Relaxed structures from a DFT study of interstitial Si near the interface of Si4O5N2 on Si(001)

They can include metastable forms and reference structures, such as a clean host or a free molecule. Learned potentials proposed many of the starting structures, and made any amorphous part.

A periodic cell (H12N44O108Si309, charge +1, net moment 1 μB), relaxed in HSE06:
473
Lattice="11.5491 11.5491 0 -11.5491 11.5491 0 -0.5436 -0.5228 28.8671" pbc="T T T"
O -0.624 7.322 0.129
O -0.617 18.93 0.202
O 0.409 11.371 0.341
O -8.228 11.335 0.359
O -11.132 11.373 0.358
O 3.34 11.377 0.383
Si 10.327 11.447 0.539
Si -2.202 3.867 0.6
Si -1.23 11.453 0.581
Si -2.234 15.434 0.647
O 5.181 17.613 0.618
Si 2.234 3.579 0.675
O 5.19 6.06 0.652
Si -6.964 7.566 0.683
Si 4.623 7.569 0.721
Si -6.589 11.276 0.652
Si 4.979 11.301 0.696
Si 2.201 15.156 0.654
Si -6.325 14.879 0.852
Si 5.212 14.882 0.875
Si -2.049 7.482 1.01
Si -2.064 19.039 1.038
Si 2.313 7.616 1.06
Si 2.287 19.159 1.056
Si -9.679 11.37 1.162
Si 1.869 11.385 1.158
O -5.961 8.109 1.843
Si 9.579 13.362 1.841
Si -1.97 13.372 1.869
Si 1.826 5.544 2.049
O 5.537 8.089 1.96
Si -1.972 9.599 2
Si 9.56 9.614 1.997
Si 1.789 17.097 2.045
Si -6.048 13.038 2.147
Si -6.06 16.811 2.093
Si 5.494 16.832 2.07
Si -2.121 5.55 2.241
Si 5.504 13.053 2.182
Si 1.845 13.419 2.24
Si -5.997 9.689 2.312
Si -9.684 13.4 2.256
Si -2.186 17.113 2.281
Si 1.841 9.452 2.411
Si 5.542 9.694 2.357
Si 1.831 20.991 2.414
Si -3.958 13.287 3.289
Si 7.605 13.293 3.292
Si -0.174 1.877 3.428
Si -4.123 5.624 3.428
Si -3.917 9.664 3.413
Si 7.631 9.675 3.427
Si -0.175 13.432 3.444
Si -0.113 5.58 3.452
Si 3.661 5.574 3.542
Si -0.188 9.466 3.542
Si -0.146 17.126 3.452
Si 3.653 17.129 3.517
Si -4.158 17.182 3.476
Si -0.2 21.019 3.538
Si -7.83 13.29 3.651
Si 3.697 13.303 3.65
Si -7.843 9.577 3.761
Si 3.692 9.593 3.788
Si -4.036 7.62 4.719
Si 7.5 7.636 4.742
Si 7.512 15.218 4.749
Si -0.178 7.51 4.834
Si -3.959 11.495 4.835
Si -0.177 11.462 4.798
Si 7.59 11.505 4.844
Si 11.373 11.463 4.795
Si -4.046 15.209 4.762
Si -0.191 19.061 4.83
Si -0.16 3.716 4.873
Si 3.701 7.529 4.9
Si -7.841 15.243 4.939
Si -0.166 15.272 4.884
Si 3.702 15.258 4.93
Si 3.702 19.073 4.887
Si -7.896 11.46 5.064
Si 3.637 11.48 5.077
Si -2.133 7.535 6.146
Si -2.125 3.705 6.173
Si 1.752 3.684 6.249
Si 1.741 7.538 6.206
Si -5.902 7.554 6.187
Si 5.64 7.566 6.206
Si -5.884 11.427 6.229
Si -2.065 11.446 6.201
Si 5.658 11.436 6.231
Si 9.487 11.449 6.202
Si -5.899 15.224 6.234
Si 5.65 15.228 6.22
Si -2.13 15.252 6.18
Si -2.137 19.086 6.153
Si 1.739 19.088 6.194
Si -9.875 11.438 6.257
Si 1.664 11.441 6.27
Si 1.751 15.242 6.25
Si -2.127 5.63 7.545
Si -5.931 9.478 7.55
Si -2.104 9.478 7.512
Si 1.707 9.478 7.543
Si 9.447 9.482 7.514
Si -2.129 17.181 7.549
Si 1.708 21.026 7.534
Si 1.723 1.778 7.615
Si -5.902 5.627 7.554
Si 1.745 5.628 7.585
Si 5.611 9.49 7.56
Si -5.922 13.312 7.598
Si -2.095 13.34 7.578
Si 1.714 13.334 7.618
Si 5.622 13.32 7.595
Si 9.456 13.343 7.575
Si -5.901 17.179 7.561
Si 1.743 17.184 7.584
Si -4.018 5.621 8.943
Si -0.196 5.623 8.925
Si 3.696 5.627 8.913
Si -7.903 9.485 8.86
Si -4.013 9.479 8.904
Si -0.195 9.479 8.903
Si 3.643 9.489 8.871
Si 7.537 9.483 8.905
Si -7.871 13.288 8.914
Si -4.014 13.298 8.941
Si 3.669 13.287 8.912
Si 7.532 13.295 8.935
Si -4.016 17.175 8.949
Si -0.197 17.178 8.927
Si 3.695 17.175 8.911
Si -0.191 21.028 8.9
Si -0.186 1.768 8.956
Si -0.192 13.323 8.963
Si -7.901 7.587 10.243
Si 3.654 7.587 10.248
Si -7.868 15.214 10.239
Si 3.665 15.209 10.238
Si -0.181 -0.175 10.305
Si -4.038 3.666 10.256
Si -0.178 3.682 10.282
Si -4.029 7.57 10.269
Si -0.181 7.577 10.264
Si 7.527 7.576 10.274
Si -7.898 11.365 10.27
Si -4.033 11.376 10.31
Si -0.185 11.378 10.307
Si 3.645 11.368 10.278
Si 7.516 11.376 10.311
Si -4.03 15.221 10.264
Si -0.184 15.241 10.288
Si -0.182 19.131 10.269
Si -2.123 3.613 11.586
Si 1.772 3.631 11.609
Si 1.738 7.538 11.64
Si -5.983 7.64 11.591
Si -2.099 7.589 11.609
Si 5.577 7.645 11.595
Si -5.995 11.368 11.642
Si 5.553 11.36 11.643
Si -5.958 15.22 11.599
Si -2.12 15.185 11.605
Si 1.759 15.191 11.62
Si 5.576 15.195 11.588
Si -2.095 19.143 11.621
Si 1.737 19.092 11.644
Si -9.792 11.351 11.671
Si -2.106 11.379 11.67
Si 1.748 11.356 11.677
Si 9.447 11.366 11.667
Si -6.061 5.649 12.788
Si -2.087 5.582 12.796
Si 5.539 5.673 12.817
Si -2.08 17.149 12.831
Si 1.757 5.554 12.928
Si 1.733 17.115 12.944
Si -2.119 1.732 13.025
Si -9.807 13.276 13.031
Si -6.005 13.296 12.975
Si -2.119 13.298 13.033
Si 1.73 13.285 13.036
Si 5.544 13.277 12.985
Si -9.762 9.439 13.071
Si 1.783 9.434 13.066
Si -5.955 9.502 13.089
Si -2.122 9.473 13.053
Si 5.605 9.5 13.098
Si 9.434 9.473 13.07
Si -4.082 5.704 13.949
Si -4.044 17.31 14.026
Si -0.224 5.374 14.182
Si -0.229 16.963 14.237
Si 3.699 5.635 14.268
Si 7.461 13.221 14.337
Si -4.098 13.279 14.329
Si 3.669 17.181 14.279
Si -0.194 1.658 14.394
Si -0.18 9.378 14.376
Si -0.199 13.238 14.413
Si -7.882 13.329 14.404
Si 3.656 13.331 14.403
Si -0.167 20.932 14.391
Si -7.853 9.43 14.512
Si 3.697 9.424 14.501
Si -4.019 9.599 14.482
Si 7.539 9.596 14.508
Si -4.255 3.804 15.219
Si -4.233 15.397 15.269
Si -0.171 7.289 15.46
Si -4.112 7.469 15.47
Si -0.146 18.876 15.528
Si -4.032 19.067 15.584
Si 3.605 3.772 15.705
Si 3.57 15.315 15.716
Si -0.29 3.552 15.775
Si -7.846 7.428 15.836
Si 3.734 7.426 15.826
Si -11.755 11.282 15.785
Si -0.204 11.289 15.769
Si -7.832 11.425 15.796
Si 3.719 11.419 15.779
Si -0.286 15.136 15.818
Si 7.598 11.508 16.04
Si -3.984 11.551 15.984
Si -2.176 6.901 16.579
Si -2.524 3.734 16.683
Si -2.501 15.385 16.741
Si 5.593 15.93 16.733
Si 1.67 6.79 16.811
Si -5.945 15.972 16.775
Si -2.082 18.591 16.78
Si -5.819 6.723 16.886
Si 5.773 6.769 16.948
Si 1.67 18.38 16.913
Si 1.679 4.31 16.989
Si -9.825 11.719 16.986
Si 1.732 11.733 16.969
H -9.848 13.218 16.982
H 1.704 13.231 16.957
Si 1.677 15.87 17.061
Si -5.998 11.508 17.302
Si 5.547 11.484 17.291
N -2.32 5.295 17.352
Si -1.947 11.528 17.362
N -2.279 16.942 17.432
Si 9.657 11.482 17.454
O 8.233 14.19 17.699
O -3.263 14.272 17.76
O 1.398 7.736 18.132
N -2.043 7.557 18.161
O -6.215 10.121 18.213
O 5.346 10.088 18.187
O -2.332 10.203 18.219
O 1.378 19.35 18.214
O 6.014 15.446 18.281
O -5.521 15.484 18.32
O 9.461 10.202 18.434
N 5.59 12.847 18.432
N -5.918 12.889 18.42
N -1.806 19.148 18.418
O -1.337 1.087 18.517
O 1.952 3.691 18.495
O -5.348 6.857 18.459
O 6.294 6.94 18.506
O -1.356 12.551 18.536
O 1.944 15.188 18.545
Si -4.664 14.135 18.594
Si 6.85 14.087 18.564
Si -1.961 5.996 18.847
Si -1.874 17.528 18.967
Si -2.451 8.871 19.089
Si -9.733 11.49 19.32
Si 1.827 11.454 19.292
O -0.508 5.527 19.41
Si -2.171 20.467 19.411
O 3.45 8.609 19.509
Si 4.431 9.907 19.533
Si -7.163 9.957 19.545
O -0.446 16.967 19.486
Si 1.856 8.3 19.552
O -8.151 8.668 19.553
N 3.526 11.386 19.632
N -8.024 11.461 19.593
Si 1.795 19.902 19.665
Si -4.522 7.025 19.837
Si 4.498 12.819 19.809
Si -7.037 12.879 19.774
N 1.017 1.479 19.91
N -3.949 8.663 19.873
N 1.161 9.889 19.861
N 1.009 12.951 19.932
Si -4.413 18.595 19.893
Si -0.704 1.304 20.012
Si 1.889 3.027 19.975
N 7.794 8.654 20.013
N -10.381 9.976 20.01
Si -0.703 12.712 20.032
Si 1.873 14.527 20.029
N -3.108 5.965 20.101
O 7.372 13.84 20.067
O -4.162 13.881 20.104
N -3.07 17.454 20.168
O -1.358 8.794 20.292
N -8.1 14.086 20.544
O 1.393 7.065 20.584
N 3.427 14.007 20.596
Si 0.421 5.718 20.72
O 1.353 18.627 20.664
O -1.18 20.57 20.745
O 5.41 9.689 20.798
O -6.21 9.754 20.837
Si -0.276 9.848 20.79
O -4.034 11.257 20.752
O -0.932 11.313 20.83
Si 0.435 17.232 20.824
O -1.419 2.486 20.876
O 1.251 4.297 20.885
H -5.475 6.786 20.924
H 6.134 6.841 20.942
O 7.55 11.239 20.863
O 10.601 11.533 20.899
Si -4.599 9.761 21
O -1.403 13.842 20.958
O 1.29 15.801 20.963
Si 7.012 9.726 21.076
Si -4.526 12.743 21.218
Si 7.032 12.738 21.227
Si -0.1 21.735 21.153
N -6.208 12.733 21.322
N 5.35 12.693 21.345
Si -2.523 5.724 21.692
Si -2.524 17.159 21.773
N -0.763 6.016 21.995
H -8.679 12.103 22.077
Si 3.88 13.143 22.11
Si -7.693 13.185 22.055
N -0.785 17.433 22.06
Si -2.291 2.703 22.245
O -2.819 4.23 22.218
H 2.917 12.039 22.225
Si -2.267 14.117 22.318
O -2.806 15.636 22.251
O 7.965 13.283 22.43
O -4.2 9.29 22.514
O -3.585 13.171 22.465
O -3.428 6.74 22.567
O 7.31 9.224 22.597
O -10.978 10.373 22.63
O -3.501 18.161 22.608
Si 0.541 9.107 22.785
O 0.673 10.679 23.24
Si 7.216 7.789 23.339
Si -4.304 7.883 23.299
O -5.88 7.495 23.374
O 5.611 7.463 23.432
O -1.397 2.479 23.562
O -7.59 13.62 23.626
O -1.336 13.825 23.613
H 1.682 5.495 23.699
Si -0.495 6.312 23.66
O 4.021 13.638 23.665
Si -0.567 17.728 23.75
H 1.361 16.382 23.77
O -0.542 8.117 23.91
Si -10.52 10.918 24.114
O -0.732 19.309 24.114
H -4.482 4.564 24.251
N 0.922 5.671 24.343
O -8.289 8.126 24.339
O -9.025 11.529 24.349
H -4.433 15.942 24.397
N 0.876 17.034 24.369
O 0.057 0.574 24.547
O -1.778 5.868 24.496
O 3.221 8.134 24.52
O -1.885 17.104 24.476
Si -6.814 7.55 24.697
Si 1.149 11.127 24.733
O 2.674 11.584 24.724
Si 4.734 7.566 24.786
Si -1.037 1.685 24.917
N -3.68 7.862 24.904
Si -7.954 12.627 24.903
N -3.702 19.323 24.933
Si 3.753 12.754 25.032
N -4.376 5.043 25.133
Si -1.085 13.314 25.123
N 0.906 21.077 25.096
O 0.189 12.312 25.212
N -4.409 16.542 25.208
O -6.89 6.05 25.342
Si -3.145 6.216 25.316
Si -3.13 17.672 25.346
O 9.818 9.948 25.443
O -6.635 11.841 25.425
Si -0.607 20.346 25.357
O 4.635 6.08 25.457
Si -9.322 8.565 25.533
Si -0.594 8.899 25.48
N 0.954 9.577 25.487
O -1.724 10.009 25.544
O 5.089 12.009 25.523
O 9.255 12.499 25.617
O -2.37 12.528 25.703
Si 2.268 8.517 25.8
N -6.156 8.642 25.852
N 5.428 8.686 25.882
O -0.48 2.774 25.962
Si 1.369 5.589 26.035
Si 1.382 17.178 26.016
Si -4.486 8.889 26.055
Si 7.117 8.88 26.057
N -4.28 10.603 26.059
N 7.331 10.6 26.083
O -8.477 13.546 26.127
O -0.789 14.569 26.064
Si -5.752 5.204 26.163
O 3.129 13.674 26.184
Si -5.772 16.73 26.216
O 1.836 18.709 26.227
Si -2.677 11.087 26.348
Si 8.961 11.052 26.275
O 2.495 4.492 26.392
O 1.875 7.08 26.418
O 2.548 16.158 26.476
O -0.676 7.784 26.581
O -8.564 9.45 26.637
Si -5.64 11.505 26.675
Si 6.042 11.548 26.763
N -6.418 15.261 26.825
N 5.178 15.301 26.846
O -0.624 19.553 26.759
N -2.699 6.169 26.947
O 3.058 9.386 26.871
N 0 5.223 26.997
Si -8.112 14.868 27.025
N -2.625 17.767 26.963
Si 3.474 14.98 27.092
N 0.053 16.911 27.076
Si -7.095 9.135 27.195
Si -0.367 3.575 27.349
Si 4.589 9.145 27.292
O -5.085 12.876 27.324
O -5.243 6.119 27.407
Si -1.108 6.452 27.419
O 6.605 12.914 27.435
Si -0.401 15.299 27.442
O -5.195 17.6 27.466
Si -1.051 18.159 27.469
O -4.042 8.425 27.551
O 7.504 8.417 27.569
N -6.444 10.564 27.905
O -2.346 11.045 27.926
O 9.292 11.051 27.861
Si -3.908 6.843 27.966
N 5.188 10.608 27.968
Si -5.435 14.339 27.959
Si 6.127 14.374 28.002
Si -3.873 18.386 27.973
O 0.754 2.84 28.227
O -7.206 7.929 28.243
O 0.764 14.447 28.16
O -1.654 3.551 28.29
O 4.552 7.931 28.334
O -4.032 14.967 28.46
O -1.556 15.309 28.54
O -4.103 3.555 28.58
H 1.2 7.328 28.596
H 1.243 18.889 28.563
N -8.325 14.575 28.74
N 3.219 14.621 28.779

A periodic cell (H12N44O108Si309), relaxed in HSE06:
473
Lattice="11.5491 11.5491 0 -11.5491 11.5491 0 -0.5436 -0.5228 28.8671" pbc="T T T"
O -0.587 7.29 0.039
O -0.669 18.843 0.164
O 3.293 11.34 0.348
O -11.161 11.352 0.328
O 0.387 11.382 0.319
O -8.254 11.322 0.358
Si -2.199 3.869 0.488
Si -1.255 11.438 0.514
Si 10.297 11.425 0.528
Si 2.178 3.634 0.622
O 5.15 6.073 0.597
Si -6.613 11.275 0.645
Si 4.935 11.278 0.634
Si -2.29 15.392 0.555
O 5.122 17.6 0.614
Si -6.998 7.561 0.682
Si 4.565 7.579 0.663
Si 2.184 15.13 0.671
Si -6.418 14.896 0.769
Si 5.174 14.861 0.835
Si -1.996 7.463 0.942
Si 2.272 7.612 1.041
Si -2.108 19.01 1.003
Si -9.712 11.368 1.145
Si 1.835 11.376 1.139
Si 2.256 19.155 1.057
O 5.574 8.113 1.823
Si -2.002 13.354 1.822
Si 9.586 13.373 1.794
O -6.005 8.092 1.858
Si 1.799 5.553 2.049
Si -1.963 9.579 1.956
Si 9.55 9.586 1.983
Si -6.092 16.813 2.029
Si 5.465 16.809 2.048
Si 5.483 13.033 2.139
Si -6.089 13.069 2.101
Si 1.793 17.087 2.054
Si 1.841 1.872 2.205
Si -2.126 5.533 2.174
Si -2.184 17.07 2.22
Si -6.01 9.681 2.305
Si 5.54 9.693 2.294
Si 1.837 13.398 2.251
Si 1.817 9.448 2.397
Si 1.814 20.994 2.414
Si 7.597 13.292 3.249
Si -3.987 13.287 3.254
Si -0.184 1.879 3.405
Si -4.124 5.615 3.382
Si -0.142 5.568 3.437
Si -3.914 9.648 3.381
Si 7.616 9.666 3.405
Si -0.203 13.422 3.421
Si -0.16 17.112 3.435
Si -4.167 17.156 3.419
Si 3.654 5.579 3.518
Si -0.204 9.47 3.534
Si 3.652 17.121 3.527
Si -0.216 21.011 3.538
Si -7.859 13.298 3.62
Si 3.701 13.285 3.643
Si 3.696 9.581 3.747
Si -7.854 9.579 3.76
Si -4.033 7.608 4.697
Si 7.496 7.614 4.71
Si -4.057 15.203 4.741
Si 7.513 15.216 4.723
Si -0.188 7.507 4.822
Si -3.967 11.489 4.805
Si -0.186 11.463 4.797
Si 7.592 11.506 4.819
Si 11.366 11.466 4.788
Si -0.197 19.049 4.825
Si -0.165 3.71 4.866
Si 3.703 7.529 4.884
Si -7.846 15.246 4.921
Si 3.705 15.243 4.93
Si -0.176 15.26 4.872
Si 3.703 19.073 4.89
Si -7.904 11.472 5.052
Si 3.65 11.46 5.064
Si -2.135 7.536 6.143
Si -2.146 19.083 6.145
Si -2.128 3.704 6.167
Si 1.753 3.689 6.244
Si 1.741 7.54 6.195
Si -5.893 7.556 6.183
Si 5.643 7.562 6.195
Si -5.886 11.432 6.221
Si 5.67 11.44 6.229
Si -2.078 11.453 6.195
Si 9.481 11.455 6.199
Si -5.904 15.222 6.226
Si 1.748 15.234 6.245
Si 5.66 15.23 6.214
Si -2.14 15.251 6.172
Si 1.736 19.084 6.194
Si -9.877 11.446 6.257
Si 1.673 11.441 6.263
Si -2.117 5.632 7.546
Si -2.1 9.484 7.513
Si 1.717 9.479 7.544
Si 9.445 9.483 7.514
Si -2.133 17.179 7.549
Si 1.715 21.029 7.536
Si 1.73 1.787 7.623
Si -5.885 5.63 7.556
Si 1.754 5.633 7.586
Si -5.92 9.482 7.551
Si 5.626 9.49 7.559
Si -5.917 13.315 7.605
Si -2.097 13.345 7.585
Si 1.731 13.332 7.624
Si 5.642 13.328 7.605
Si 9.459 13.349 7.583
Si -5.901 17.178 7.56
Si 1.75 17.178 7.585
Si -0.182 5.635 8.933
Si 3.703 5.632 8.928
Si -7.891 9.491 8.868
Si -4.001 9.488 8.917
Si -0.185 9.485 8.909
Si 3.658 9.496 8.88
Si 7.542 9.488 8.921
Si -7.863 13.301 8.934
Si 3.691 13.301 8.93
Si -0.193 17.178 8.926
Si 3.709 17.178 8.914
Si -0.187 21.036 8.902
Si -0.179 1.786 8.969
Si -3.999 5.63 8.953
Si -4.011 13.306 8.964
Si -0.181 13.322 8.966
Si 7.549 13.313 8.966
Si -4.018 17.177 8.957
Si -0.17 -0.163 10.313
Si -3.997 3.693 10.297
Si -0.158 3.704 10.306
Si -7.877 7.59 10.251
Si -3.996 7.577 10.288
Si -0.16 7.588 10.284
Si 3.665 7.595 10.266
Si 7.525 7.576 10.292
Si -7.878 11.371 10.289
Si -4.011 11.379 10.338
Si -0.163 11.38 10.324
Si 3.671 11.376 10.298
Si 7.528 11.384 10.336
Si -7.86 15.227 10.278
Si -4.035 15.234 10.292
Si -0.171 15.242 10.294
Si 3.702 15.227 10.264
Si -0.172 19.133 10.268
Si -2.077 3.667 11.647
Si -5.95 7.647 11.603
Si -2.065 7.599 11.646
Si 5.578 7.647 11.632
Si -2.11 15.186 11.614
Si 1.781 15.2 11.627
Si 5.62 15.233 11.631
Si -2.086 19.148 11.624
Si 1.753 19.095 11.643
Si 1.779 3.663 11.659
Si 1.758 7.556 11.674
Si -9.78 11.369 11.685
Si -5.974 11.375 11.673
Si -2.074 11.371 11.703
Si 1.774 11.362 11.703
Si 5.571 11.373 11.686
Si 9.465 11.391 11.69
Si -5.956 15.237 11.658
Si -2.067 17.154 12.835
Si -2.015 5.631 12.899
Si -5.983 5.689 12.851
Si 5.513 5.694 12.896
Si 1.765 5.591 12.998
Si -5.982 13.296 13.027
Si 5.588 13.307 13.017
Si 1.765 17.123 12.955
Si -2.079 1.766 13.055
Si -9.747 9.444 13.066
Si 1.817 9.446 13.114
Si -5.907 9.498 13.11
Si -2.064 9.468 13.109
Si 5.607 9.499 13.144
Si 9.445 9.481 13.073
Si -9.791 13.293 13.062
Si -2.1 13.301 13.051
Si 1.761 13.3 13.052
Si -4.032 17.309 14.039
Si -4.005 5.775 14.055
Si -0.209 16.968 14.235
Si -0.162 5.473 14.345
Si 3.71 17.201 14.293
Si -0.166 1.697 14.446
Si 3.665 5.678 14.387
Si -4.059 13.247 14.381
Si -0.175 13.249 14.423
Si 7.511 13.285 14.374
Si -7.874 13.351 14.447
Si 3.693 13.358 14.422
Si -0.154 20.94 14.386
Si -7.826 9.429 14.493
Si -0.119 9.379 14.461
Si -3.968 9.589 14.527
Si 7.558 9.602 14.523
Si 3.71 9.427 14.587
Si -4.187 3.864 15.301
Si -4.227 15.386 15.271
Si -0.132 18.883 15.522
Si -3.966 7.52 15.626
Si -4.02 19.065 15.597
Si -0.04 7.367 15.713
Si 3.629 15.343 15.74
Si 3.583 3.783 15.791
Si -7.806 7.452 15.842
Si -11.738 11.284 15.79
Si -0.172 11.316 15.799
Si -7.803 11.408 15.781
Si 3.749 11.458 15.812
Si -0.269 15.142 15.819
Si -0.241 3.592 15.861
Si 3.691 7.454 16.007
Si 7.633 11.538 16.032
Si -3.916 11.499 16.056
Si -2.498 15.355 16.737
Si -2.451 3.843 16.773
Si -5.934 15.957 16.79
Si 5.641 15.998 16.796
Si -2.069 18.563 16.772
Si -5.765 6.8 16.925
Si -2.019 7.03 16.864
Si 1.698 18.373 16.884
Si 5.78 6.761 16.958
Si -9.788 11.623 16.988
Si 1.758 11.776 16.995
H 1.733 13.275 16.965
Si 1.707 15.895 17.036
H -9.795 13.122 17.075
Si 1.689 4.3 17.169
Si 1.704 6.815 17.254
Si -5.973 11.444 17.289
Si 5.607 11.582 17.287
N -2.274 16.913 17.421
N -2.194 5.379 17.487
Si 9.663 11.437 17.453
Si -1.852 11.47 17.471
O -3.282 14.241 17.739
O -3.231 2.748 17.786
O -6.187 10.031 18.161
O 5.47 10.203 18.21
O 1.394 19.264 18.229
O -5.53 15.432 18.326
O 6.08 15.544 18.348
O 9.486 10.138 18.409
O -2.004 10.162 18.427
N -5.921 12.816 18.415
N 5.652 12.964 18.4
N -1.793 19.11 18.403
O -1.386 1.024 18.547
O 6.287 6.918 18.514
O -5.287 7.004 18.486
N -1.709 7.551 18.508
O -1.317 12.644 18.519
O 1.98 15.294 18.548
O 1.898 3.582 18.64
Si -4.675 14.078 18.582
Si 6.92 14.178 18.613
O 1.47 7.481 18.771
Si -1.874 17.497 18.957
Si -1.82 5.929 19.054
Si -9.717 11.308 19.305
Si 1.865 11.558 19.322
O 3.5 8.794 19.435
Si -2.097 8.901 19.444
Si -2.164 20.415 19.401
O -8.114 8.559 19.544
Si -7.109 9.837 19.509
Si 4.502 10.049 19.516
O -0.451 16.937 19.488
O -0.445 5.279 19.636
N -7.997 11.321 19.577
N 3.586 11.519 19.55
Si 1.829 19.802 19.677
Si -7.033 12.752 19.774
Si 4.543 12.939 19.761
N 0.985 1.214 19.888
Si -4.422 7.059 19.855
Si 1.988 8.497 19.948
N 1.037 13.068 19.921
Si -4.421 18.581 19.892
Si -0.746 1.15 20.046
Si 1.818 2.731 20.028
N -3.697 8.636 20.005
N 7.793 8.633 19.997
N -10.365 9.843 20.03
N 1.242 10.083 20.048
Si -0.688 12.883 20.015
Si 1.914 14.606 20.019
N -3.149 5.864 20.128
O -4.158 13.805 20.08
O 7.396 13.859 20.118
N -3.083 17.443 20.143
N -8.138 13.895 20.557
N 3.477 14.107 20.562
O 7.546 11.232 20.724
O 1.364 18.571 20.693
O -1.17 20.445 20.736
O -1.101 9.038 20.764
O -6.11 9.634 20.759
O 5.421 9.743 20.809
O -3.979 11.201 20.824
Si 0.415 17.209 20.836
O -1.475 2.317 20.922
H 6.127 6.826 20.943
H -5.429 6.887 20.905
O 10.556 11.371 20.913
O -0.95 11.553 20.877
O -1.421 14.043 20.889
Si 7.028 9.733 21.04
O 1.3 15.815 20.993
O 0.962 3.642 21.081
Si 0.252 5.131 21.12
Si -4.516 9.694 21.051
Si -0.064 10.242 21.161
Si -4.508 12.687 21.218
Si 7.019 12.693 21.203
Si -0.095 21.606 21.166
N -6.187 12.637 21.315
N 5.347 12.716 21.309
O 1.878 7.791 21.435
Si -2.766 5.507 21.753
Si -2.555 17.183 21.751
Si 3.866 13.166 22.049
N -0.82 17.409 22.05
N -1.08 5.681 22.091
H -8.583 11.873 22.104
H 2.881 12.082 22.058
Si -7.686 13.028 22.057
O -3.124 3.997 22.185
O -2.936 15.69 22.238
Si -2.388 2.559 22.264
Si 1.8 6.349 22.335
Si -2.314 14.204 22.259
O -3.573 13.187 22.437
H 3.184 5.89 22.534
O 7.939 13.061 22.473
O -3.646 6.541 22.629
O -4.248 9.197 22.579
O 7.345 9.279 22.575
O -10.976 10.262 22.64
O 0.553 10.466 22.645
O -3.477 18.235 22.572
Si -4.419 7.775 23.327
Si 7.223 7.84 23.311
O -6.015 7.462 23.381
O 5.625 7.501 23.351
O -1.481 2.449 23.58
O -7.632 13.534 23.603
O 3.944 13.598 23.621
O -1.4 13.972 23.562
Si -0.744 6.292 23.657
H 1.289 16.362 23.739
Si -0.615 17.724 23.734
O -1.02 7.896 23.884
N 0.941 5.978 23.97
Si -10.574 10.848 24.126
Si 0.997 10.927 24.147
O -0.794 19.309 24.076
O 3.213 8.141 24.311
H -4.483 15.944 24.334
N 0.833 17.037 24.337
H -4.526 4.376 24.368
O -8.383 8.098 24.384
O -9.095 11.481 24.38
O 2.497 11.518 24.375
O -0.032 0.499 24.49
O -1.928 17.101 24.472
O -1.897 5.59 24.552
Si -6.901 7.536 24.728
Si 4.698 7.572 24.674
O 0.031 12.106 24.66
Si -1.084 1.636 24.909
N -3.804 7.753 24.925
Si -8.014 12.582 24.9
Si 3.576 12.619 24.907
N -3.751 19.323 24.924
N 0.835 9.468 25.033
Si -1.085 13.226 24.955
N 0.834 21.035 25.146
N -4.475 4.959 25.19
Si -0.725 8.797 25.214
N -4.462 16.532 25.154
Si -3.224 6.113 25.327
O 4.595 6.082 25.335
Si -3.193 17.663 25.317
O -6.97 6.055 25.417
O -1.807 9.963 25.435
O -6.695 11.804 25.425
O 4.901 11.845 25.421
Si -0.685 20.305 25.357
Si 2.17 8.543 25.52
O 9.746 9.909 25.466
Si -9.403 8.511 25.592
O -2.368 12.503 25.63
O 9.216 12.472 25.65
Si 1.355 5.662 25.714
N -6.225 8.654 25.846
N 5.344 8.665 25.828
O -0.463 2.72 25.917
Si -4.542 8.858 26.045
Si 7.027 8.86 26.045
N -4.317 10.581 26.04
N 7.25 10.579 26.047
O -0.552 14.341 25.982
Si 1.317 17.112 25.992
O 2.425 4.498 26.15
O -8.544 13.534 26.094
O 3.033 13.54 26.118
Si -5.839 16.74 26.137
Si -5.836 5.173 26.202
O 1.875 7.11 26.219
Si -2.688 11.048 26.264
Si 8.881 11.021 26.279
O 1.779 18.634 26.27
O 2.451 16.038 26.414
O -0.681 7.881 26.537
O 2.921 9.447 26.616
N -0.017 5.276 26.738
O -8.641 9.396 26.695
Si -5.669 11.489 26.655
Si 5.906 11.496 26.661
N -6.496 15.276 26.744
O -0.692 19.457 26.724
N 5.079 15.251 26.82
Si 3.344 3.366 26.911
N -2.717 6.19 26.935
N -2.713 17.726 26.944
Si 3.387 14.861 27.024
N -0.033 16.806 27.02
Si -0.388 3.656 27.22
Si -7.141 9.132 27.203
Si 4.403 9.15 27.169
Si -1.096 6.511 27.294
O -5.132 12.888 27.27
O 6.457 12.873 27.311
O -5.264 6.058 27.449
Si -0.425 15.167 27.357
O -5.285 17.616 27.398
Si -1.124 18.062 27.431
O -4.126 8.41 27.555
O 7.422 8.401 27.556
N -6.483 10.567 27.898
N 5.063 10.574 27.884
O -2.346 11.027 27.853
O 9.207 11.002 27.869
Si -5.528 14.346 27.89
Si 6.062 14.325 27.944
Si -3.953 18.366 27.944
Si -3.928 6.833 27.954
O 0.686 2.955 28.185
O -1.69 3.653 28.16
O 4.306 7.946 28.225
O 0.684 14.408 28.239
O -7.206 7.927 28.258
O -1.715 15.129 28.293
O -4.128 3.449 28.495
H 1.227 7.3 28.541
O -4.17 14.996 28.485
H 1.179 18.863 28.574
N -8.406 14.646 28.651
N 3.17 14.552 28.736
